DFT results

When the first transition state in the aqueous cleavage of the Si-C bond of Si(CH2SiH3)2F-CH2SiH3 (a cluster model of SiC or SiCO) by HF (3 further explicit waters, etchant at 1 mol/L, associative path; at this point: Si-F forms and 2 H transfers) is calculated with B3LYP-D4/C-PCM, the Si–C distance to the leaving group is 1.885 Å, the imaginary-mode frequency νi (magnitude) is 513 1/cm, the d(Si–F) of the forming bond is 2.018 Å and the angle between the incoming and leaving groups at the reaction center is 85 °.

When the first transition state in the aqueous oxidation of the Si-C bond of Si(OSiH3)3-CH3 (a cluster model of a low-k organosilicate) by H2SO5 (3 further explicit waters, etchant at 1 mol/L, its parts already together, multistep oxidation; at this point: Si-O forms and 2 H transfers) is calculated with B3LYP-D4/C-PCM, the Si–C distance to the leaving group is 1.842 Å, the imaginary-mode frequency νi (magnitude) is 230 1/cm, the d(Si–O) of the forming bond is 2.205 Å and the angle between the incoming and leaving groups at the reaction center is 83 °.